First-principles data

## MoCl5 on the Si-terminated (112) surface of tetragonal MoSi2 bearing 6.5 CH3 species per nm², 1.24 nm² cell
r2SCAN+rVV10//rev-vdW-DF2 results
remark: the layer has a lower arrangement that the search missed; may include a further rebuilding of the surface; a rough estimate, and no saddle; the path's top lies elsewhere
E_barrier for adlayer penetration, from the gas phase: -0.15 eV

## CoCp(CO)2 adsorbed on Si-terminated CoSi2(111) precovered with 6.1 I per nm², 1.49 nm² cell
optB88-vdW//rev-vdW-DF2 results
remark: the search may have missed a lower arrangement of the layer; a rough estimate, and no saddle; the path's top lies elsewhere
E_barrier for adlayer penetration, from the gas phase: 0.82 eV

## Si2H6 on the (321) surface of molybdenum precovered with 10.8 fluorine atoms per nm², 1.11 nm² cell
rev-vdW-DF2 results
remark: a rough estimate, and no saddle; the path's top lies elsewhere
E_barrier for adlayer penetration, from the gas phase: 0.36 eV